First-principles data

The band of the symmetric Si-C stretch of CH3 bonded to Ru and Si (one mode per cell) at the reacting site after the step SiHMe3 → SiMe3* + H* on pristine Ru(0001) slab (simulation cell of 1.0 nm²) was studied in r2SCAN+rVV10 (remark: not checked against measurements; the product may have lower forms), where its out-of-plane IR intensity per cell equals 0.7 km/mol. An O atom (bonded to 1 Ga and 2 Zn; 2.75 Å from the defect) at interstitial H (charge -1; as H on metal; nearest metals Ga at 1.7 Å, Zn at 1.7 Å, Ga at 2.6 Å, Zn at 2.9 Å and Zn at 3.3 Å) in amorphous gallium zinc oxide with an atomic Ga:Zn ratio of 1:2 was studied in LAK on r2SCAN geometries (remark: such values missed their lab check; a learned potential made the glass; usually not the lowest form at this charge), where its NQCC C_Q for ¹⁷O equals 5.54 MHz. A vacancy–Zn defect pair (VO–ZnAl) in alpha-Al$_{2}$O$_{3}$ (most favourable atomic arrangement for each defect charge) was studied in DFT-r2SCAN (remark: not checked against measurements), where its ε(0/−1) − E$_{v}$ equals 3.18 eV, its pressure dependence of the (0/-1) level above E$_{V}$, d(E$_{T}$ − E$_{V}$)/dP equals -3 meV/GPa and its pressure derivative of the (0/-1) level depth below the conduction-band minimum equals 52 meV/GPa. Substitutional W (WC) in cubic C (space group Fd$\bar{3}$m) (total magnetic moment 0 μB for q = +2 and 1 μB for q = +1) was studied in DFT-r2SCAN (remark: one charge would lose its carrier to a band; this method missed its lab check), where its ε(+2/+1) − E$_{v}$ equals -0.02 eV and its E$_{c}$ − ε(+2/+1) equals 4.38 eV. Within transition-state theory on rev-vdW-DF2//r2SCAN+rVV10, the ligand transfer F* + SiF3Cl → Cl* + SiF4, which hands Cl to a top Zn atom (originally bonded to 4 F and 1 O) on fluorinated wurtzite ZnO(10-10), with 11.9 F per nm² (1.34 nm² cell) (remark: r2SCAN+rVV10 missed its lab check on barriers; a higher saddle may lie on the way; other bonds change too; the saddle covers only a later part of the step; the saddle may be that of another motion; the surface is metastable, as it has a lower form) is found to have a log10 of the reaction rate per free site (s⁻¹) from the gas at 1 Torr and 150 °C of -4.4, a log10 of the reaction rate per free site (s⁻¹) from the gas at 1 Torr and 250 °C of -3.8, a log10 of the reaction rate per free site (s⁻¹) from the gas at 1 Torr and 350 °C of -3.3, a log10 k (k in s⁻¹) at 150 °C, starting from an intermediate of 8.1, a log10 k (k in s⁻¹) at 250 °C, starting from an intermediate of 9.1 and a log10 k (k in s⁻¹) at 350 °C, starting from an intermediate of 9.8. An O–C defect pair (OC–CSi) in 3C-SiC (3C polytype, charge +1, spin 1/2, about C3v symmetry, nucleus: C with 3 C at 1.56 Å, part of the defect and with the most spin) was studied in DFT-HSE06, where its ¹³C hyperfine tensor eigenvalue with the smallest absolute value equals 31.6 MHz, its A(¹³C) principal value (second largest in magnitude) equals 31.6 MHz, its largest-magnitude principal value of the ¹³C hyperfine tensor equals 171 MHz and its core polarisation term of the ¹³C isotropic HFCC equals -56.2 MHz. Ta on Hf's site next to interstitial H in HfO2 (space group Pca21) (in its lowest form at each charge) was studied in DFT-r2SCAN (remark: not checked against measurements), where its lowest eigenvalue of the elastic dipole tensor in charge state 0 (positive for lattice expansion) equals -4.0 eV, its middle principal value of the elastic dipole tensor P$_{ij}$ at q = 0 (positive = expands the crystal) equals -0.7 eV and its largest principal value of the elastic dipole tensor in charge state 0 (positive for lattice expansion) equals 1.4 eV. Within r2SCAN+rVV10//rev-vdW-DF2, the reaction Al(Me-amd)(CH3)2* → Al(Me-amd)(CH3)* + CH3* on Al/Cu-terminated θ-CuAl2(101) (Me-amd: N,N'-dimethylacetamidinate) (remark: this method puts whole depositions too far uphill) is found to have a surface reaction energy ΔE, each adsorbate in its own cell of -0.36 eV.